First-principles data

Formula; Symmetry; System; Theory; Remark; Result
near-interfacial H_i defect in an a-Al2O3/a-InGa3Zn2O8 stack; -; 1.4 Å into the amorphous InGa3Zn2O8 from interface 2, bonded to 1 O at charge +1, bonded to 2 Ga at charge -1; DFT-HSE06; "one site in one model; one charge is only metastable; this method missed its lab check"; "defect level (+1/0) above EV of a-InGa3Zn2O8 5.38 eV; energy from the +1/0 transition level up to the amorphous InGa3Zn2O8 CBM -2.52 eV; defect level (+1/0) above EV of a-Al2O3 5.00 eV; energy from the +1/0 transition level up to the amorphous Al2O3 CBM 0.44 eV"
InGaZnO4 (indium gallium zinc oxide); P2/m; complex formed by a Si-on-Ga substitution and a vacancy on the O sublattice, with its cations ordered, on the O site with 2 Ga + 2 Zn neighbours at a mean 1.99 Å, net spin 1 μB at charge +2 and 0 μB at charge +1, in a metastable form at charge +2; DFT-HSE06; "one charge is never the lowest (negative U); the pair isn't bound at some charges; such energies were too low in their lab check"; "vertical emission energy for recombination of a conduction band electron with the defect in charge state +2 0.19 eV; vertical excitation energy from the defect level to the CBM, initial charge state +1 2.64 eV; Eem^vert (h⁺ capture, initial q = +1) 0.38 eV; vertical photoionisation energy for hole release from charge state +2 2.83 eV"
gaseous HfBr4; -; name: hafnium tetrabromide; ωB97M-V without VV10//ωB97X-D3(BJ); not checked against measurements; rotationally averaged electronic polarisability in the static limit 18.5 Å3
SiSiSi adsorbed on Ru(0001); -; -; r2SCAN+rVV10//rev-vdW-DF2; "the same calculation in rev-vdW-DF2 missed its lab check; an adsorbate's atoms are at most weakly bonded to each other; some starts fell apart, so it may be short-lived"; ΔE_form (ref. SiH4(g) and H2(g)) -3.58 eV